When the gas-phase reaction Y(iPr)3 → YH(iPr)2 + propene is calculated with r2SCAN-D4//PBE0-D3(BJ) (remark: not checked against measurements), the reaction enthalpy at 298 K is 102.8 kJ/mol.

When Ag substituting for Hf (AgHf) in m-HfO2 (ground-state structure at each charge state q) is calculated with HSE06 (remark: not checked against measurements), the relaxation volume in charge state -1 with the Fermi level at the valence band maximum is 3.6 Å³, the trace of the relaxation volume tensor for q = -1, E_F at the CBM is 3.5 Å³, the sensitivity of the defect formation energy to biaxial tensile strain in the (001) plane, charge state -1, electron chemical potential at the VBM is -146 meV/% and the strain sensitivity of the charged-state formation energy at the VBM, q = -1, uniaxial tensile stress along [100], signed per unit tensile strain is -28 meV/%.

We ran r2SCAN+rVV10 on the band of the twist of CH2 bonded to C and N (mixed with the rock of CH3 bonded to C; the lower in wavenumber of 2 such; 2 modes per cell) at the reacting site after the step O-H* + Hf(NEtMe)4 → O-Hf(NEtMe)3* + HNEtMe on Ge(100)-2×1 saturated with one OH and one H per dimer (OH groups aligned on one side of the row) (supercell cross-section 1.3 nm²) (remark: the product may have lower forms) and found that its intensity-weighted harmonic frequency ΣI_iω_i/ΣI_i is 1289 cm^-1.

We ran r2SCAN on V_GaH_3 near the interface of amorphous Al2O3 on amorphous InGa3Zn2O8 (d_int = 2.2 Å (in a-InGa3Zn2O8, from interface #1)) (remark: one site in one model; one charge is only metastable; the glass itself may hold the carrier; includes a wider rearrangement of the stack; the same calculation in HSE06 missed its lab check) and found that its (+1/0) charge transition level above the VBM of amorphous InGa3Zn2O8 is -0.48 eV.

We ran r2SCAN+rVV10 on the reaction Si-O + H2O → Si-OH + H-O of one molecule with one Si-O bond in amorphous SiO_x (x = 1.5) in a supercell of composition Si44O66 (representative scissile bond of 1.64 Å, attacked Si center 4-fold coordinated by O, departing O 2-fold by Si with a bond angle of 124°) (remark: this method missed its lab check on reaction energies; the glass is a bond-switching model) and found that its overall reaction energy from the free gas molecule and guest-free glass to the product (negative if downhill) is 0.62 eV.

When atomic C adlayer on Si/Ti-terminated Ti5Si3(0001) (cell cross-section 1.44 nm^2) is calculated with RPBE//rev-vdW-DF2 (remark: not checked against measurements; the surface itself rearranges; its magnetic state may differ from rev-vdW-DF2's), the average formation energy per adsorbate at a coverage of 4.9 nm⁻², relative to gas-phase CH4 and H2 is 0.82 eV, the average formation energy per adsorbate at a coverage of 6.3 nm⁻², relative to gas-phase CH4 and H2 is 1.11 eV, the average formation energy per adsorbate at a coverage of 10.4 nm⁻², relative to gas-phase CH4 and H2 is 1.55 eV and the average formation energy per adsorbate at a coverage of 14.6 nm⁻², relative to gas-phase CH4 and H2 is 1.79 eV.

We ran r2SCAN on an O atom (bonded to 2 Ga and 1 Zn; 1.95 Å from the defect) at an O vacancy holding two H (charge +2; as one H on metal and a hydroxyl; the missing O was bonded to 2 In and 1 Ga; nearest metals Ga at 1.8 Å, In at 2.4 Å, Zn at 2.9 Å, In at 3.0 Å and In at 3.7 Å) in a-InGaZnO4 (cooling rate 270 K/ps) (remark: not checked against measurements; a learned potential made the glass; without the cell's charged background, about 0.2 eV higher per unit of positive charge; with the core hole its sign may differ) and found that its initial-state contribution to the O 1s binding energy shift from the average over O atoms in the defect-free film is 0.07 eV and its initial-state chemical shift of the O 1s XPS binding energy from the same atom's defect-free value is 0.04 eV.

We ran HSE06 on N on O's site in amorphous In-Ga-Zn oxide (In:Ga:Zn = 5:1:6) (mean over sites) (remark: a learned potential made the glass; not checked against measurements, and a related check on crystals missed) and found that its energy change on filling the oxygen vacancy from ½N2 (charge 0 before and -1 after, Fermi level at the conduction band edge, negative if favourable) is 1.27 eV and its energy change on filling the oxygen vacancy from ½N2 (charge +2 before and -1 after, Fermi level at the conduction band edge, negative if favourable) is 1.42 eV.

When the reaction N-H* + Ta(NtBu)(NMe2)3 → N-Ta(NtBu)(NMe2)2* + HNMe2 (Ta(NtBu)(NMe2)3 = (tert-butylimido)tris(dimethylamido)tantalum) on amorphous Si3N4 with 4.3 NH2 and 4.3 NH per nm² (1.16 nm² cell) is calculated with HSE06-D3(BJ)//r2SCAN+rVV10 (remark: r2SCAN+rVV10 missed its lab check on barriers; crowded by its periodic images; its edge-sharing tetrahedra may be unusually reactive; one patch of a glass that a learned potential made; the slab has a lower form), the reaction barrier from the adsorbed state is 0.57 eV and the energy of the transition state with respect to the separated reactants is -0.72 eV.

When Be_Ga at the Ga core of the 30° Shockley partial dislocation in GaAs in F-43m (Burgers vector 1/6⟨112⟩, line along ⟨110⟩, glide plane (111), core structure: glide set, with its core atoms paired along the line, one defect per 16.0 Å of line) is calculated with r2SCAN (remark: this method missed its lab check in Si; includes the potential of a charged line, which depends on the cell), the dislocation binding energy with the Fermi level at the middle of the band gap, positive if attractive, defect charge -1 in the bulk and +1 at the dislocation core is 0.14 eV and the defect–dislocation interaction energy at defect charge q = -1, with attraction counted as positive is -0.10 eV.

We ran r2SCAN+rVV10 on the band of the bend of OH bonded to Si (mixed with the motion of the slab's own bonds; Si-O stretch of OH bonded to Si; the higher in wavenumber of 2 such; 4 modes per cell) at the reacting site before the step O-H* + Hf(OMe)4 → O-Hf(OMe)3* + MeOH on α-cristobalite SiO2(101) with a single-silanol density of 4.9 nm⁻² (supercell cross-section 1.6 nm²) and found that its weight of the assigned motion in the band is 67 %.

We ran r2SCAN+rVV10 on the (010) surface of β-Ga2O3, hydroxylated with 5.8 terminal and 5.8 bridging OH groups per nm², following adsorption of 1.5 HF per nm² (1.37 nm^2 surface supercell) (remark: from a provisional projection) and found that its average F–Ga ICOHP of added F bonded to 1 Ga is -5.74 eV and its mean ICOBI per F–Ga bond, added F with 1 Ga neighbours is 0.48.

We ran PBEsol on wurtzite Al0.67Sc0.33N doped with Ge (18.8% of cation sites), charge-compensated by cation vacancies (6.25% of cation sites) (fully relaxed Al20Sc16Ge9N48 supercell, one special quasi-random structure) (remark: the same calculation in r2SCAN+rVV10 missed its lab check) and found that its thickness coupling coefficient kt² is 21.2 %.

When the gas-phase dissociative ionization e⁻ + Me2S → SMe + CH3⁺ + 2 e⁻ (parent molecule: dimethyl sulfide) is calculated with ωB97M-V//ωB97X-D3(BJ) (remark: not checked against measurements), the minimum energy thermochemically required for the reaction at 0 K is 12.85 eV.

We ran r2SCAN on a Zn atom (bonded to 4 O; 3.68 Å from the defect) at interstitial H (charge -1; as H on metal; nearest metals Zn at 1.7 Å, In at 1.8 Å, Zn at 2.6 Å, Ga at 3.2 Å and Zn at 3.2 Å) in amorphous oxide with a metal composition of In:Ga:Zn = 1:1:4 (remark: such values missed their lab check; a learned potential made the glass; usually not the lowest form at this charge) and found that its ⁶⁷Zn NQCC (C_Q) is 12.4 MHz and its η_Q is 0.61.

We ran HSE06 ΔSCF on r2SCAN geometries on a metal with a share of the trapped electrons at an O vacancy (charge 0) in non-crystalline In-Ga oxide of metal composition In:Ga = 3:1 (remark: not checked against measurements; a learned potential made the glass; some sites may ionize in a larger cell; some sites aren't minima in HSE06; some sites include a lasting rearrangement of the glass) and found that its avg. ΔBE(In 3d) (5 sites bonded to 5 O, vs. mean In BE of the defect-free film) is -0.35 eV.

When a Si dangling bond (backed by three O) with added H near the interface of SiO2 on Si(001) (model 3) (d_int = 3.6 Å (in a-SiO2, from interface #2)) is calculated with HSE06 (remark: one site in one model; a lower structure may be missing; this method missed its lab check), the E_b(H) at constant q = 0 (vs. free H atom, E_b > 0 means bound) is 4.23 eV, the energy gained on binding a free hydrogen atom when the Fermi level lies at the valence band maximum of silicon is 4.15 eV, the dissociation energy to release a free H atom with the Fermi level at midgap of Si (positive if bound) is 4.23 eV and the energy gained on binding a free hydrogen atom when the Fermi level lies at the conduction band minimum of silicon is 4.23 eV.

When gaseous Ir(PMe3) (name: (trimethylphosphine)iridium) is calculated with ωB97M-V without VV10//ωB97X-D3(BJ), the dipole moment is 2.07 D.

When W_6 on β-Mo2N-structured tetragonal W2N(001), bare surface (putative global minimum, unreacted with the surface) is calculated with PBEsol (remark: the same calculation in r2SCAN+rVV10 missed its lab check; a larger cell may hold a lower, longer shape; rests on an intact structure that is metastable against reacting with the surface; the surface is metastable, as it has a lower form), the island binding energy per atom with respect to well-separated adatoms (> 0 if bound) is 0.97 eV, the detachment energy of one atom to an isolated adatom is 1.33 eV, the energy per atom relative to the bulk metal is 1.51 eV, the E_b/n relative to isolated gas-phase atoms (positive = bound) is 7.63 eV, the fragmentation energy into adsorbed clusters of 4 and 2 atoms is 2.16 eV and the fragmentation energy into adsorbed clusters of 3 and 3 atoms is 1.98 eV.

We ran ωB97M-V//ωB97X-D3(BJ) on gaseous ReI5 (name: rhenium pentaiodide) (remark: the singlet is spin-contaminated, so the true gap is probably about twice this) and found that its electronic energy of the singlet state with respect to the triplet state is 0.31 eV.

When HCOOH* → CHOH* + O* on Mo(110) precovered with 5.3 Cl/nm² (cell cross-section 1.12 nm^2) is calculated with harmonic transition-state theory on optB88-vdW//rev-vdW-DF2 (remark: the same calculation in rev-vdW-DF2 missed its lab check on clean surfaces' barriers; the barrier may be too high, as the path starts above the reactants' lowest state; the layer rearranges into a higher form than its reference, and a lower one may exist), the log10 of the reverse rate coefficient in s⁻¹ per surface site at 300 °C, for unit coverages of the reacting species is 1.1.

When SiN(C(CH3)(NCH3))(CH3)* → Me-amd* + Si* on Cu(111) (Me-amd: N,N'-dimethylacetamidinate) is calculated with RPBE//rev-vdW-DF2, the forward barrier E_a,fwd, referenced to the adsorbed reactant is 1.04 eV.

When Sc-substituted polar orthorhombic ZrO2 with Sc on 6.25% of cation sites and 1.56% of the O sites vacant to compensate it (biaxially strained (+1%) (111) film, single Zr30Sc2O63 SQS, coherent polarization reversal by exchange of the polar and nonpolar spacer layers) is calculated with LDA (remark: the same calculation in r2SCAN+rVV10 missed its lab check; real films switch at far lower fields), the intrinsic switching field from the maximum slope of the energy path, forward is 6.9 MV/cm and the intrinsic E_c from the steepest slope of the path (backward) is 6.0 MV/cm.

When the reaction cyclo[CH(SiI3)CHCHCHCH]* → cyclo[CH(SiI2)CHCHCHCH]* + I* on Si-terminated C49-TiSi2(021) (axes a < c < b) is calculated with harmonic transition-state theory on RPBE//rev-vdW-DF2, the log10 of the reverse rate coefficient in s⁻¹ per surface site at 300 °C, for unit coverages of the reacting species is 3.9 and the log10 of the reaction probability per gas-surface collision at 300 °C is -15.2.